[DFT-PBE] Mo2CB (R-3m) (remark: doubtful: it includes the strain energy of another functional's geometry): formation energy = -0.10 eV/atom
[PET-MAD-S 1.6 (machine-learned potential)] TaTi3Si3Ge (Pmm2): formation energy = -0.44 eV/atom
[DFT (LDA)] MoCu (P-6m2): formation energy = 0.35 eV/atom
[SevenNet-0 (machine-learned potential)] InGaAlN3 (I4mm): formation energy = -0.28 eV/atom
[DFT-PBE] MgMnTe2 (R3m) (remark: not the ground state): formation energy = -0.48 eV/atom
[SCAN] Pb2RuSnO6 (I4/m) (remark: doubtful: it includes the strain energy of another functional's geometry): formation energy = -1.32 eV/atom
[PET-OMat-S (machine-learned potential)] Ti2Se3Te (P3m1) (remark: doubtful: it includes the strain energy of another functional's geometry): formation energy = -0.89 eV/atom
[PET-OMat-S (machine-learned potential)] Au2AgIn (P-6m2): formation energy = -0.08 eV/atom
[optB86b-vdW] HfGe2SiO8 (Cmm2) (remark: doubtful: it includes the strain energy of another functional's geometry): formation energy = -2.48 eV/atom
[DFT (LDA)] germanium(II) selenide (P6_3mc) (remark: doubtful: it includes the strain energy of another functional's geometry): formation energy = -0.05 eV/atom; vs measured: GeSe (Pnma): formation enthalpy -50.3 kJ/mol (298.15 K, fluorine combustion calorimetry)
[SevenNet-0 (machine-learned potential)] ordered Hf0.75Zr0.25S2 (P-42m): formation energy = -1.39 eV/atom
[SevenNet-0 (machine-learned potential)] NaBaSnBiO6 (F-43m): formation energy = -1.64 eV/atom
[DFT-r2SCAN] ordered Mg0.8Cd0.2O (I4/m): formation energy = -2.56 eV/atom
[r2SCAN+D3(BJ)] Cs2SnBrClI4 (I4mm): formation energy = -1.47 eV/atom
[PET-OMat-S (machine-learned potential)] Au5Pd3Sn8 (P-3m1): formation energy = -0.32 eV/atom
[PET-OMat-S (machine-learned potential)] FeCoAgPb (F-43m): formation energy = 0.53 eV/atom
[PBE+U] V3Pb4O13Se (R3m): formation energy = -1.85 eV/atom
[PET-OMat-S (machine-learned potential)] Ge2BiSbTe5 (Cm): formation energy = -0.10 eV/atom
[r2SCAN+D4] CsNSe (Amm2): formation energy = 0.16 eV/atom
[MACE-MPA-0 (machine-learned potential)] YGaAl2O6 (R32), R3 order with 25% unlike pairs: formation energy = -2.85 eV/atom
[DFT-r2SCAN] LaTiGe (P4/nmm) (remark: doubtful: it includes the strain energy of another functional's geometry): formation energy = -0.70 eV/atom
[rev-vdW-DF2] HgSWO6 (P-42_1m): formation energy = -1.33 eV/atom
[DFT-PBEsol] Pb7SSe3Te3 (Cm): formation energy = -0.45 eV/atom
[DFT (LDA)] ordered Cd0.25Zn0.75O (P-4m2) (remark: doubtful: it includes the strain energy of another functional's geometry): formation energy = -1.58 eV/atom